DFT results

r2SCAN+rVV10 run on orthorhombic Cd4TeSe3(100) surface (#25) finished: surface energy per unit area = 0.44 J m-2
DFT-r2SCAN run on BeGeAs2 (I-42d), (213) surface (remark: may be polar) finished: surface energy per unit area = 1.06 J m-2